Calculated properties

| Crystal | Space group | Case | Functional | Surface energy per unit area [J m-2] |
|---|---|---|---|---|
| monoclinic C4H8K2N4NiO10(011) surface | #14 | top layer 2 H, then H | r2SCAN+U+rVV10 | 0.4 |